First-principles data

At the transition-state theory on r²SCAN+rVV10 (no better than guessing on published processes) level, the initial uptake of (1-ethyl-1,4-cyclohexadiene)(ethylbenzene)ruthenium after the inhibitor 3-hexyne (100 Pa; a full layer wherever it stays) on bare Ru(0001) surface relative to amorphous SiO2 with 4.1 OH nm⁻² (gas-phase precursor at a pressure of 10 Pa) (remark: this method missed its lab check on sticking probabilities; first steps on ideal surfaces, not a film's selectivity; one patch of a glass that a learned potential made; the limits are for a further step that takes 1 s or no time; the reference surface relaxed to a lower form; the slab has a lower form; this approach missed its lab check on selectivity; uptake on Ru(0001) is rough; uptake on SiO2 is rough) shows a lower bound on log10 of the ratio of uptake rates, Ru(0001) to SiO2, at 150 °C of -90.1, a lower bound on log10 of the ratio of uptake rates, Ru(0001) to SiO2, at 250 °C of -73.5, a lower bound on log10 of the ratio of uptake rates, Ru(0001) to SiO2, at 350 °C of -61.6, an orders of magnitude by which uptake on Ru(0001) is faster than on SiO2 at 150 °C, upper limit of -85.8, an orders of magnitude by which uptake on Ru(0001) is faster than on SiO2 at 250 °C, upper limit of -66.3 and an orders of magnitude by which uptake on Ru(0001) is faster than on SiO2 at 350 °C, upper limit of -54.0.